First-principles data

Experimentally, PbWO4 (I41/a) has a bulk modulus of 64 GPa (scheelite type, high-pressure unit-cell compression). Calculations on tetragonal lead(II) tungstate with PET-OMAD, Reuss's bound at 300 K, on a structure that the potential relaxed and DFT didn't yield a bulk modulus B$_0$ of 65 GPa.
Calculations on Ca4GdO(BO3)3 (Cm) with r2SCANh yield a bulk modulus B$_0$ of 109 GPa.
Calculations on MgIn2S4 (Imma) with BLYP yield a bulk modulus B$_0$ of 57 GPa.
In experiments on HfGeO4 (I41/a), the bulk modulus is 242 GPa. With r2SCAN, Reuss's bound at 300 K, we obtain for scheelite-type hafnium germanate a bulk modulus B$_0$ of 227 GPa.